Q: What does r2SCAN give for TaZrC2 (P4/nmm)?
A: The computed energy band gap is 0.0 eV.

Q: What does WC give for trigonal AgCu2 (P-3m1) (remark: doubtful: it includes the strain energy of another functional's geometry)?
A: The formation energy from the elements is 0.1 eV atom⁻¹.

Q: What does PET-OMat-S (machine-learned potential) give for hexagonal MnNbSi (P-62m) (+3% biaxial strain in the (0001) plane)?
A: The total energy per atom referenced to zero strain is 18.41 meV/atom and the average of the two in-plane principal stresses (tension taken as positive) is 7.448 GPa.

Task: estimate the PBE result for cubic perovskite barium titanate (remark: doubtful: it includes the strain energy of another functional's geometry).
Answer: formation energy from the elements -3.0 eV atom⁻¹
Measurements on BaTiO3 (P4mm) find a formation enthalpy of -1659.8 kJ/mol (298 K).

Task: estimate the GFN1-xTB (tight binding) result for WS2 (P63/mmc) (+3% uniaxial strain along [1-100]).
Answer: minimum optical phonon frequency ω_min at the Γ point (imaginary modes negative) 21.70 cm⁻¹

Q: What does r²SCAN+D3(BJ) give for orthorhombic Mo2S8TaW (Imm2) (+1.2% biaxial strain in the (010) plane)?
A: The V/N is 19 Å^3/atom.

Task: estimate the TPSS result for cubic rhenium trioxide (+1% biaxial strain in the (110) plane).
Answer: mean Fermi speed 8.375 10⁵ m/s, total energy per atom referenced to zero strain 3.398 meV/atom and average of the two in-plane principal stresses (tension taken as positive) 4.275 GPa

Task: estimate the SCAN result for tetragonal AlFeLa2O6 (P4/mmm) (at 8 GPa) (remark: doubtful).
Answer: total magnetic moment per atom 0.4 μ_B/atom